At the ωB97M-V/SMD//B3LYP-D4 with no outer waters level, the aqueous species Zr(C4H4O6)(OH)(H2O)4⁺ (distorted pentagonal bipyramidal, singlet, ligand bound by 1 alcohol O and 1 carboxyl O, protonated at alcohol O and carboxyl O; ligand, in any protonation state: L-tartrate) shows an intrinsic atomic orbital charge on Zr of 1.76 e, an intrinsic atomic orbital charge on the L-tartrate ligand of -1.05 e, a mean intrinsic atomic orbital charge per water ligand of 0.17 e, an intrinsic atomic orbital charge on the hydroxide ligand of -0.39 e and an intrinsic atomic orbital charge on the most positive H of 0.442 e.